Computed values

| Compound | Symmetry | Functional | Remark | Result |
|---|---|---|---|---|
| CaSc3N | Pm-3m | PET-OMat-S (machine-learned potential) | - | shear modulus (Hill average) 18.31 GPa; Young's modulus (Hill average) 50.33 GPa; elastic constant C11 75.55 GPa; elastic constant C12 62.39 GPa; elastic constant C44 35.23 GPa; Poisson's ratio (Hill average) 0.374 |
| Cs4Mg2Zn2As3P | Fmm2 | PET-MAD-S 1.6 (machine-learned potential) | - | shear modulus (Hill average) 18.65 GPa; Young's modulus (Hill average) 44.46 GPa; Poisson's ratio (Hill average) 0.192; longitudinal speed of sound in a polycrystal 3.263 km/s; transverse speed of sound in a polycrystal 2.014 km/s; elastic Debye temperature 215.1 K |
| Zn3STeSe | Cc | Stillinger-Weber (force field) | - | shear modulus (Hill average) 34.17 GPa; Young's modulus (Hill average) 89.82 GPa; highest zone-centre vibration of the computed cell 428.4 cm⁻¹; energy of mixing from Zn3SSe2 and Zn3STe2 in the Cc structure 11.34 meV/atom; Poisson's ratio (Hill average) 0.314; longitudinal speed of sound in a polycrystal 4.988 km/s |
| Ga5AlAs4Sb2 | Pmm2 | MACE-MPA-0 (machine-learned potential) | - | shear modulus (Hill average) 28.74 GPa; Young's modulus (Hill average) 73.67 GPa; Poisson's ratio (Hill average) 0.282; Vickers hardness (empirical estimate) 4.340 GPa; longitudinal speed of sound in a polycrystal 4.355 km/s; transverse speed of sound in a polycrystal 2.401 km/s |
| CsRb2Cl3 | P-3m1 | PBEsol | - | shear modulus (Hill average) 7.77 GPa; Young's modulus (Hill average) 20.05 GPa; elastic constant C11 25.62 GPa; elastic constant C12 9.08 GPa; elastic constant C13 12.94 GPa |
| NaLi2P | R3m | PET-OMat-S (machine-learned potential) | - | shear modulus (Hill average) 17.50 GPa; Young's modulus (Hill average) 42.53 GPa; elastic constant C11 80.36 GPa; elastic constant C12 15.87 GPa; elastic constant C13 3.25 GPa; elastic constant C33 37.83 GPa |
| CuCdGaS3 | Cm | r2SCAN | - | shear modulus (Hill average) 27.85 GPa; Young's modulus (Hill average) 74.24 GPa; Poisson's ratio (Hill average) 0.333; longitudinal speed of sound in a polycrystal 4.934 km/s; transverse speed of sound in a polycrystal 2.468 km/s |
| PbSnSSe | Cm | LDA | - | shear modulus (Hill average) 20.22 GPa; Young's modulus (Hill average) 51.78 GPa; Poisson's ratio (Hill average) 0.280; longitudinal speed of sound in a polycrystal 3.016 km/s; transverse speed of sound in a polycrystal 1.666 km/s |
| Mo3Cu | Immm | EAM (force field) | doubtful: it relaxed to a cell whose proportions differ from the given one's by over 8% | shear modulus (Hill average) 94.83 GPa; Young's modulus (Hill average) 242.8 GPa; Poisson's ratio (Hill average) 0.280; longitudinal speed of sound in a polycrystal 5.685 km/s; transverse speed of sound in a polycrystal 3.142 km/s; elastic Debye temperature 420.9 K |
| LuGaAl2O6 | R3m | MACE-MPA-0 (machine-learned potential) | - | shear modulus (Hill average) 84.47 GPa; Young's modulus (Hill average) 221.3 GPa; elastic constant C11 299.3 GPa; elastic constant C12 183.5 GPa; elastic constant C13 120.0 GPa; elastic constant C33 306.2 GPa |
| Na2HgSiTe4 | I-42m | MACE-MPA-0 (machine-learned potential) | - | shear modulus (Hill average) 5.56 GPa; Young's modulus (Hill average) 15.35 GPa; elastic constant C11 30.79 GPa; elastic constant C12 18.77 GPa; elastic constant C13 16.59 GPa; elastic constant C33 28.72 GPa |
| CsInS2 | I-4m2 | PET-OMAD-S (machine-learned potential) | - | shear modulus (Hill average) 18.41 GPa; Young's modulus (Hill average) 46.89 GPa; elastic constant C11 72.98 GPa; elastic constant C12 9.09 GPa; elastic constant C13 22.53 GPa; elastic constant C33 56.25 GPa |
| CaAs2 | P2_1/m | PBEsol | doubtful: differences from other cells or methods may come from unequal k-meshes, smearings or other settings | shear modulus (Hill average) 26.47 GPa; Young's modulus (Hill average) 67.52 GPa |
| Sc2HfN | Immm | PET-OMAD-S (machine-learned potential) | - | shear modulus (Hill average) 44.58 GPa; Young's modulus (Hill average) 116.2 GPa; Poisson's ratio (Hill average) 0.304; longitudinal speed of sound in a polycrystal 4.845 km/s; transverse speed of sound in a polycrystal 2.572 km/s; elastic Debye temperature 330.3 K |
| HfV3Si2C2 | P3m1 | PET-OMat-S (machine-learned potential) | - | shear modulus (Hill average) 117.2 GPa; Young's modulus (Hill average) 289.6 GPa; elastic constant C11 297.6 GPa; elastic constant C12 101.8 GPa; elastic constant C13 129.6 GPa; elastic constant C33 333.6 GPa |
| CsAgC2 | P4/mmm | optB88-vdW | - | shear modulus (Hill average) 11.61 GPa; Young's modulus (Hill average) 30.38 GPa; elastic constant C11 24.33 GPa; elastic constant C12 15.73 GPa; elastic constant C13 1.10 GPa |